When silver replacing silicon in SiC2N4 in Pn-3m, cubic (1 in 4) is calculated with mBEEF, the net magnetic moment of the simulation cell (spin only) is 1 Bohr magnetons and the maximum spin magnetic moment on a single atom is 0.127 Bohr magnetons.

When a neutral missing niobium atom in Ba2GaNbO6 in P4/mmm, tetragonal (40-atom cell) is calculated with r²SCAN, the net magnetic moment of the simulation cell (spin only) is 5 Bohr magnetons and the maximum spin magnetic moment on a single atom is 0.522 Bohr magnetons.

When a neutral missing zinc atom in Pd2NiZn in Fm-3m, cubic (32-atom cell) is calculated with GGA-PBEsol, the net magnetic moment of the simulation cell (spin only) is 6.185 Bohr magnetons and the maximum spin magnetic moment on a single atom is 0.640 Bohr magnetons.

When a neutral missing iodine atom (site 2 of 2) in CuGaCl2I2 in P1, triclinic (36-atom cell) is calculated with GGA-PBEsol, the net magnetic moment of the simulation cell (spin only) is 1 Bohr magnetons and the maximum spin magnetic moment on a single atom is 0.221 Bohr magnetons.

When Hg substituting for Ga in LiGaI4 in I-4 (1 in 5) is calculated with GAM, the net magnetic moment of the simulation cell (spin only) is 1 Bohr magnetons and the maximum spin magnetic moment on a single atom is 0.106 Bohr magnetons.

We ran GGA-PBEsol on iodine replacing chlorine (site 1 of 3) in CsCaMnCl6 in C2, monoclinic (1 in 18) and found that its net magnetic moment of the simulation cell (spin only) is 12 Bohr magnetons and its maximum spin magnetic moment on a single atom is 3.614 Bohr magnetons.

When a neutral missing magnesium atom (site 1 of 3) in Mg3Cd3S5Se in Pm, monoclinic (24-atom cell) is calculated with PBEsol+D3(BJ) (remark: doubtful: the moment doesn't fit the electron count, so bands are partly filled on this k-mesh), the net magnetic moment of the simulation cell (spin only) is 1.5 Bohr magnetons and the maximum spin magnetic moment on a single atom is 0.296 Bohr magnetons.

When titanium replacing copper in CuBS2 in I-42d, tetragonal (10% Ti) is calculated with GGA-PBEsol, the net magnetic moment of the simulation cell (spin only) is 2.926 Bohr magnetons and the maximum spin magnetic moment on a single atom is 1.423 Bohr magnetons.

We ran r²SCAN on a neutral missing sodium atom in a sheet of Na2HfI6 (36-atom cell) and found that its net magnetic moment of the simulation cell (spin only) is 1 Bohr magnetons and its maximum spin magnetic moment on a single atom is 0.082 Bohr magnetons.

When a neutral Se vacancy in K5CoSeO2 in P4/mmm (36-atom cell) is calculated with r²SCAN, the net magnetic moment of the simulation cell (spin only) is 8 Bohr magnetons and the maximum spin magnetic moment on a single atom is 1.758 Bohr magnetons.

When a neutral Al vacancy in Al4Sb3P in P-43m (32-atom cell) is calculated with DFT-LDA (remark: doubtful: the moment doesn't fit the electron count, so bands are partly filled on this k-mesh), the net magnetic moment of the simulation cell (spin only) is 0.614 Bohr magnetons and the maximum spin magnetic moment on a single atom is 0.113 Bohr magnetons.

When a neutral As vacancy (site 1 of 2) in Al7P5As2 in R3m (56-atom cell) is calculated with r²SCAN (remark: doubtful: the moment doesn't fit the electron count, so bands are partly filled on this k-mesh), the net magnetic moment of the simulation cell (spin only) is 0.778 Bohr magnetons and the maximum spin magnetic moment on a single atom is 0.077 Bohr magnetons.

When molybdenum replacing antimony (3-fold site) in Sb2AsS2 in C2/m, monoclinic (1 in 12) is calculated with r2SCAN+rVV10, the net magnetic moment of the simulation cell (spin only) is 3 Bohr magnetons.

We ran r2SCAN+D3(BJ) on La substituting for Sr in Sr2CuSi2O7 in P-421m (1 in 8) and found that its net magnetic moment of the simulation cell (spin only) is 3 Bohr magnetons and its maximum spin magnetic moment on a single atom is 0.593 Bohr magnetons.

We ran GGA-PBEsol on silicon replacing aluminum in CePd2Al3 in P6/mmm, hexagonal (11.1% Si) (remark: doubtful) and found that its net magnetic moment of the simulation cell (spin only) is 1.112 Bohr magnetons.

When a neutral silicon-on-tellurium antisite defect in Na2SiTeO6 in R3, rhombohedral (40-atom cell) is calculated with GGA-PBEsol, the net magnetic moment of the simulation cell (spin only) is 2 Bohr magnetons and the maximum spin magnetic moment on a single atom is 0.441 Bohr magnetons.